DFT results

We ran HSE06 without dispersion (on r2SCAN+rVV10's structures) on GaAlS$_3$ in No. 150 (scheme: MBD-FI, parts: layers) and found that its exfoliation energy in HSE06 without a dispersion term is -2.1 meV/Å². When GaAlSe$_3$ in No. 159 (scheme: MBD-FI, parts: layers) is calculated with HSE06 without dispersion (on r2SCAN+rVV10's structures), the exfoliation energy in HSE06 without a dispersion term is 2.9 meV/Å². We ran HSE06 without dispersion (on r2SCAN+U+rVV10's structures) on cobalt(III) oxide in No. 15 (scheme: MBD-FI, parts: layers) and found that its exfoliation energy in HSE06 without a dispersion term is -5.8 meV/Å². We ran HSE06 without dispersion (on r2SCAN+rVV10's structures) on Al7Cr3Te14 in P-3 (scheme: MBD-FI, parts: layers) and found that its exfoliation energy in HSE06 without a dispersion term is -0.7 meV/Å².